Cu2CdGeTe4 (I-42m), Sn substituting for Te, 1 in 16 | MACE-MPA-0 (machine-learned potential) | energy of substitution 0.99 eV
As2Se3 (C2/m), V substituting for As (3-fold site), 1 in 12 | DFT-HSE06 (remark: doubtful: it includes the strain energy of another functional's geometry) | energy of substitution -1.97 eV
Pd5InSe (P4/mmm, #123), Sc incorporated on the In sublattice (ScIn), 1 in 4 | MACE-MPA-0 (machine-learned potential) | energy of substitution -1.54 eV
Na3VO3S (R3c, #161), Cl incorporated on the S sublattice (Cl(S)), 1 in 4 | AM05 (remark: doubtful: it includes the strain energy of another functional's geometry) | energy of substitution 0.49 eV
Ag5Al7 (Pm, #6), Pt incorporated on the Ag sublattice (PtAg) (site 4 of 5), 1 in 10 | DFT-HSE06 (remark: doubtful: it includes the strain energy of another functional's geometry) | energy of substitution -2.31 eV
PtNi2CuAl4 (P4mm, #99), Ge incorporated on the Al sublattice (GeAl) (next to 6 Al and 8 Ni), 1 in 16 | mBEEF (remark: doubtful: it includes the strain energy of another functional's geometry) | energy of substitution 1.15 eV
MgH4O2At2 (C2/m), N substituting for O, 1 in 8 | MS-PBEl (remark: doubtful: it includes the strain energy of another functional's geometry) | energy of substitution 3.60 eV
Ba3AlO5 (I4/mcm, #140), Pb incorporated on the Al sublattice (PbAl), 1 in 8 | DFT-r2SCAN | energy of substitution 5.27 eV
Mo4S5Se2Te, Cl incorporated on the Se sublattice (ClSe) (site 2 of 2) in a sheet, 1 in 8 | DFT-PBEsol | energy of substitution 0.91 eV
Be2SnGeAs4 (I-4), Ga substituting for Ge, 1 in 4 | PET-OMat-S+D3(BJ) (machine-learned potential) | energy of substitution -0.27 eV
Sn3S3Se2Te (P1, #1), Bi incorporated on the Te sublattice (BiTe), 1 in 4 | PET-OMat-S+D3(BJ) (machine-learned potential) | energy of substitution 0.34 eV
Ta2Co (I4/mcm), Nb substituting for Ta, 1 in 16 | DFT (LDA) (remark: doubtful: it includes the strain energy of another functional's geometry) | energy of substitution 0.13 eV
NaCl-type plutonium monoselenide, Hf incorporated on the Pu sublattice (HfPu), 1 in 16 | DFT-r2SCAN | energy of substitution 2.78 eV
In3Ga2As2Sb3 (F222), Cd substituting for In (next to 4 As), 1 in 9 | DFT (LDA) (remark: doubtful: it includes the strain energy of another functional's geometry) | energy of substitution 0.60 eV
Mn2VPO7 (Cm, #8), Fe incorporated on the Mn sublattice (Fe(Mn)), 1 in 8 | DFT-PBEsol (remark: doubtful: the cell isn't fully relaxed) | energy of substitution 1.29 eV
La4Ge2As (I-42d, #122), Ga incorporated on the Ge sublattice (GaGe), 1 in 8 | r²SCAN+SOC (remark: doubtful: it includes the strain energy of another functional's geometry) | energy of substitution 0.91 eV
C14 NbCo2 (P63/mmc), Fe substituting for Co (site 1 of 2), 1 in 24 | DFT-PBEsol | energy of substitution -0.09 eV
CaZn3Ga (I4mm), Li substituting for Ga, 1 in 5 | DFT-r2SCAN | energy of substitution 1.02 eV
ZrTiTe4 (P2/m), Sn substituting for Te (next to 1 Ti and 2 Zr), 1 in 16 | PET-MAD-S 1.6 (machine-learned potential) (remark: doubtful: it includes the strain energy of another functional's geometry) | energy of substitution 2.33 eV
Mg2C (Fm-3m), Cl substituting for C, 1 in 16 | r²SCAN+rVV10 (remark: doubtful) | energy of substitution 1.71 eV
YGaAl6N8 (P-42m, #111), Ca incorporated on the Y sublattice (CaY), 1 in 4 | DFT-HSE06 (remark: doubtful: it includes the strain energy of another functional's geometry) | energy of substitution 3.71 eV
Hf2Mo3Ge4 (P2_1/c, #14), As incorporated on the Ge sublattice (AsGe) (next to 1 Ge, 3 Hf and 5 Mo), 1 in 16 | DFT-PBEsol | energy of substitution 0.19 eV
PtPS (P213), Cl substituting for S, 1 in 16 | DFT-r2SCAN | energy of substitution 0.97 eV
CaCu3Se3 (R-3, #148), Mg incorporated on the Ca sublattice (MgCa), 1 in 4 | DFT (LDA) (remark: doubtful: it includes the strain energy of another functional's geometry) | energy of substitution 2.09 eV
dicobalt boride (Co2B) (I4/mcm, #140), N incorporated on the B sublattice (NB), 1 in 8 | SevenNet-l3i5 (machine-learned potential) | energy of substitution 1.40 eV
CoPdP (P4/nmm, #129), Mn incorporated on the Co sublattice (MnCo), 1 in 8 | DFT-r2SCAN | energy of substitution 0.51 eV
Mo3S4 (R-3), Nb substituting for Mo, 1 in 12 | PET-OMat-S (machine-learned potential) | energy of substitution -0.37 eV
BaSrTe2 (R3m, #160), Sb incorporated on the Te sublattice (SbTe) (site 2 of 2), 1 in 14 | DFT-HSE06 (remark: doubtful: the cell isn't fully relaxed) | energy of substitution 2.78 eV
V3Co2Ga2 (R-3m, #166), Mo incorporated on the vanadium sublattice (Mo(V)) (next to 4 Co, 6 Ga and 4 V), 1 in 12 | r²SCAN+rVV10 (remark: doubtful: it includes the strain energy of another functional's geometry) | energy of substitution 0.46 eV
Si4C (I4_1/amd, #141), Ge incorporated on the Si sublattice (GeSi) (next to 2 C), 1 in 40 | DFT-PBEsol | energy of substitution 0.43 eV
D019 Ni3In, Pt incorporated on the Ni sublattice (PtNi), 1 in 18 | DFT-PBEsol | energy of substitution -0.39 eV
Fe13Ge3 (Pm-3m, #221), Mo incorporated on the Fe sublattice (MoFe) (site 1 of 4), 1 in 26 | DFT-PBEsol | energy of substitution 0.47 eV